Calculated properties

1. tetragonal Ga<sub>3</sub>Zn<sub>4</sub>PdLa<sub>2</sub> in P-4m2: r²SCAN Im ε<sub>inter</sub> at ħω = 0.5 eV 75, Im ε<sub>inter</sub> at ħω = 0.75 eV 45, Im ε<sub>inter</sub> at ħω = 1 eV 31, Im ε<sub>inter</sub> at ħω = 1.25 eV 29, Im ε<sub>inter</sub> at ħω = 1.5 eV 26, Im ε<sub>inter</sub> at ħω = 2 eV 21
2. orthorhombic Ga<sub>2</sub>AgBa<sub>3</sub> in Cmmm: r²SCAN Im ε<sub>inter</sub> at ħω = 3 eV 7.1, Im ε<sub>inter</sub> at ħω = 5 eV 4.0
3. CaPt2Al9 in I41/amd: r²SCAN Im ε<sub>inter</sub> at ħω = 3 eV 17, Im ε<sub>inter</sub> at ħω = 5 eV 6.4
4. monoclinic SnRh<sub>2</sub>P in P2<sub>1</sub>/c: r²SCAN Im ε<sub>inter</sub> at ħω = 0.5 eV 37, Im ε<sub>inter</sub> at ħω = 0.75 eV 24, Im ε<sub>inter</sub> at ħω = 1 eV 23, Im ε<sub>inter</sub> at ħω = 1.25 eV 24, Im ε<sub>inter</sub> at ħω = 1.5 eV 24, Im ε<sub>inter</sub> at ħω = 2 eV 22
5. La6Si2Te3Se in C2/m: r²SCAN+rVV10 Im ε<sub>inter</sub> at ħω = 0.5 eV 5.5, Im ε<sub>inter</sub> at ħω = 0.75 eV 2.7, Im ε<sub>inter</sub> at ħω = 1 eV 3.4, Im ε<sub>inter</sub> at ħω = 1.25 eV 7.5, Im ε<sub>inter</sub> at ħω = 1.5 eV 8.3, Im ε<sub>inter</sub> at ħω = 2 eV 6.3
6. trigonal InPt<sub>3</sub>Mg<sub>2</sub> in P-3m1: r²SCAN Im ε<sub>inter</sub> at ħω = 0.5 eV 72, Im ε<sub>inter</sub> at ħω = 0.75 eV 20, Im ε<sub>inter</sub> at ħω = 1 eV 9.7, Im ε<sub>inter</sub> at ħω = 1.25 eV 8.3, Im ε<sub>inter</sub> at ħω = 1.5 eV 9.2, Im ε<sub>inter</sub> at ħω = 2 eV 9.8
7. cubic Zn<sub>4</sub>ZrSc in F-43m: r²SCAN Im ε<sub>inter</sub> at ħω = 3 eV 9.2, Im ε<sub>inter</sub> at ħω = 5 eV 9.6
8. monoclinic Au<sub>5</sub>Pt<sub>3</sub> in P2/m: r²SCAN Im ε<sub>inter</sub> at ħω = 3 eV 8.9, Im ε<sub>inter</sub> at ħω = 5 eV 5.8
9. tetragonal Au<sub>2</sub>MnMg in P4/mmm: r²SCAN Im ε<sub>inter</sub> at ħω = 3 eV 6.0, Im ε<sub>inter</sub> at ħω = 5 eV 3.8
10. tetragonal NiBa<sub>2</sub> in P4<sub>2</sub>/mnm: r²SCAN Im ε<sub>inter</sub> at ħω = 0.5 eV 23, Im ε<sub>inter</sub> at ħω = 0.75 eV 30, Im ε<sub>inter</sub> at ħω = 1 eV 26, Im ε<sub>inter</sub> at ħω = 1.25 eV 24, Im ε<sub>inter</sub> at ħω = 1.5 eV 25, Im ε<sub>inter</sub> at ħω = 2 eV 13
11. Ca2Ir2In3 in C2/m: r²SCAN Im ε<sub>inter</sub> at ħω = 0.5 eV 49, Im ε<sub>inter</sub> at ħω = 0.75 eV 37, Im ε<sub>inter</sub> at ħω = 1 eV 30, Im ε<sub>inter</sub> at ħω = 1.25 eV 23, Im ε<sub>inter</sub> at ħω = 1.5 eV 21, Im ε<sub>inter</sub> at ħω = 2 eV 13
12. rhombohedral MgY<sub>3</sub>Sr<sub>3</sub>Te<sub>8</sub> in R-3m: r²SCAN+rVV10 Im ε<sub>inter</sub> at ħω = 3 eV 5.6, Im ε<sub>inter</sub> at ħω = 5 eV 9.2
13. LaScSe2 in R3m: r²SCAN Im ε<sub>inter</sub> at ħω = 3 eV 1.9, Im ε<sub>inter</sub> at ħω = 5 eV 8.5
14. Sc4AuGeO in Cmcm: r²SCAN Im ε<sub>inter</sub> at ħω = 3 eV 11, Im ε<sub>inter</sub> at ħω = 5 eV 6.6
15. orthorhombic Ga<sub>3</sub>Pd<sub>5</sub> in Pbam: r²SCAN Im ε<sub>inter</sub> at ħω = 3 eV 10, Im ε<sub>inter</sub> at ħω = 5 eV 7.2
16. tetragonal SnGa<sub>4</sub>Pt<sub>3</sub>La<sub>2</sub> in P-4m2: r²SCAN Im ε<sub>inter</sub> at ħω = 3 eV 11, Im ε<sub>inter</sub> at ħω = 5 eV 8.8